VS (I41md) was studied in vdW-DF3-opt2, where its density of states within about 0.2 eV of the Fermi energy equals 0.868 states/eV per atom and its average Fermi velocity equals 2.684 10⁵ m/s.
Within DFT (r2SCAN), Al3Ga2Sc3As8 (Cmm2, orthorhombic) is found to have a hole eff. mass (directional harmonic avg.) of 1.181 m_e.
Within SevenNet-l3i5 (machine-learned potential), ZrTi5VN7 (R3m, rhombohedral) is found to have a volume of 10 A^3/atom.
Sc4Si3GeO14 (R-3m, rhombohedral) was studied in hybrid DFT (HSE06), where its theoretical band gap Eg equals 5.5 eV.
RhCs2F6 (P-3m1, trigonal) was studied in DFT (LDA), where its maximum local spin moment equals 0.526 Bohr magnetons.
Within DFT (r2SCAN), Ga8CoLu2 (P4/mmm, tetragonal) is found to have a density of states within about 0.4 eV of the Fermi energy of 0.317 states/eV per atom.
Rb2GeBr2I2 (I4/mmm, tetragonal) was studied in DFT (LDA), where its volume equals 36 A^3/atom.
C10H4Cl4N2O2 (C2/c, monoclinic) (at p = 4.5 GPa) was studied in r2SCAN+D3(BJ) (remark: without LO-TO splitting), where its highest Γ-point phonon frequency equals 3232 cm⁻¹.